DFT results

Formula & Space group & Method & Remark & Bulk over shear modulus & Longitudinal sound speed [km/s] & Transverse sound speed [km/s] & Mean sound speed [km/s] & Debye temperature [K] & Minimum lattice thermal conductivity [W/(m K)] \\
\hline
Nb1 O32 Ti15 & P-4m2, No. 115 & r²SCAN+U & metallic, and in good metals electrons carry most of the heat & 3.15 & 8.38 & 3.96 & 4.45 & 586 & 1.8 \\
Ge4 Ni7 & P-6m2, No. 187 & r²SCAN & metallic, and in good metals electrons carry most of the heat & 3.30 & 5.39 & 2.50 & 2.82 & 365 & 1.1 \\
Ba3 Pd3 Zn1 & C2/m, No. 12 & r²SCAN & metallic, and in good metals electrons carry most of the heat & 2.31 & 2.86 & 1.50 & 1.68 & 164 & 0.35 \\
La3Mg4Ir4 & Immm & r²SCAN & metallic, and in good metals electrons carry most of the heat & 3.14 & 3.74 & 1.77 & 1.99 & 213 & 0.52 \\
Mn12 Th1 & I-4m2, No. 119 & r²SCAN & metallic, and in good metals electrons carry most of the heat & 1.20 & 4.52 & 2.84 & 3.13 & 367 & 0.88 \\
Co3 Mn1 & P4/mmm, No. 123 & r²SCAN & metallic, and in good metals electrons carry most of the heat & 1.70 & 6.13 & 3.52 & 3.91 & 515 & 1.4 \\
B1 Mn1 O3 & C2/c, No. 15 & r²SCAN+U & - & 2.11 & 7.94 & 4.28 & 4.78 & 680 & 2.1 \\
Al1 Mg2 Pd3 & P-3m1, No. 164 & r²SCAN & metallic, and in good metals electrons carry most of the heat & 3.10 & 4.96 & 2.36 & 2.65 & 319 & 0.88 \\
Co1 Ga1 Ru2 Sc4 & R-3m, No. 166 & r²SCAN & metallic, and in good metals electrons carry most of the heat & 2.52 & 5.37 & 2.74 & 3.07 & 357 & 0.92 \\
Ag1 Ca2 Si2 & C2/m, No. 12 & r²SCAN & metallic, and in good metals electrons carry most of the heat & 1.46 & 5.56 & 3.33 & 3.68 & 391 & 0.86 \\
Cu1 Se7 Sn1 Tb3 & P63, No. 173 & r²SCAN & - & 2.18 & 3.59 & 1.91 & 2.14 & 219 & 0.49 \\
Cu1 F2 Se6 & P-1, No. 2 & r²SCAN+rVV10 & - & 2.19 & 2.71 & 1.44 & 1.61 & 171 & 0.40 \\
Br1 Er1 O4 W1 & P-1, No. 2 & r²SCAN & - & 2.25 & 3.81 & 2.02 & 2.25 & 258 & 0.65 \\
Co2 Ge3 Y3 & Cmcm, No. 63 & r²SCAN & metallic, and in good metals electrons carry most of the heat & 1.48 & 5.34 & 3.19 & 3.53 & 393 & 0.91 \\
Sr2Ag4InGe3 & P-4m2 & r²SCAN & metallic, and in good metals electrons carry most of the heat & 2.55 & 3.76 & 1.91 & 2.14 & 225 & 0.53 \\
IrCuB & Fdd2 & r²SCAN & metallic, and in good metals electrons carry most of the heat & 2.81 & 4.86 & 2.39 & 2.68 & 351 & 1.0 \\